DFT results

| compound | system | method | remark | N 1s binding energy shift relative to defect-free bulk in the initial-state approximation (single atom 0.0 Å from the defect centre) [eV] | N 1s binding energy shift relative to defect-free bulk in the initial-state approximation (single atom 1.2 Å from the defect centre) [eV] | N 1s binding energy shift relative to defect-free bulk in the initial-state approximation (single atom 2.4 Å from the defect centre) [eV] | N 1s binding energy shift relative to defect-free bulk in the initial-state approximation (single atom 2.6 Å from the defect centre) [eV] | initial-state N 1s ΔBE referenced to the defect-free host (1 atom, distance to defect center 2.7 Å, algebraic minimum over 2 nonequivalent sites at that distance) [eV] | mean N 1s BE shift vs. defect-free bulk in the initial-state approximation (2 atoms 2.7 Å from the defect centre, higher-valued of 2 groups at this distance) [eV] |
|---|---|---|---|---|---|---|---|---|---|
| beta-silicon nitride | interstitial nitrogen, charge +1, on the N site with 3 Si at 1.73 Å | r2SCAN | such values missed their lab check | 3.42 | 3.82 | 0.34 | 0.52 | 0.53 | 0.78 |